Simulation summary

PBEsol on HSE06 geometries gives the Ta interstitial in Si (charge +1, spin 1, about C3v symmetry, nucleus: Si with 4 Si at 2.33 to 2.44 Å and 1 Ta at 2.49 Å, 2.49 Å from the atom with the most spin, mean of 3 alike) (remark: the ground state is unsure; sensitive to the k-mesh; the isotropic part lacks core polarization) an A_iso(²⁹Si) of -5.85 MHz and an A_dip(²⁹Si) (A∥ = A_iso + 2A_dip) of 0.73 MHz. r2SCAN+rVV10 predicts that the reaction O-H* + O-SiMe2(NMe2)* → (O)2SiMe2* + HNMe2 (later ligand exchange; following O-H* + SiMe2(NMe2)2 → O-SiMe2(NMe2)* + HNMe2; the grafted Si is bonded to one O of the surface) on amorphous InGaZnO4 with 6.9 OH per nm² (1.16 nm² cell) (remark: this method missed its lab check on barriers; a higher saddle may lie on the way; may be largely strain; one patch of a glass that a learned potential made; other bonds change too; the saddle covers only part of the step) has a reverse activation barrier measured from the adsorbed final state of 0.34 eV and an overall energy barrier including desorption (largest rise from any state to a later one) of 1.19 eV.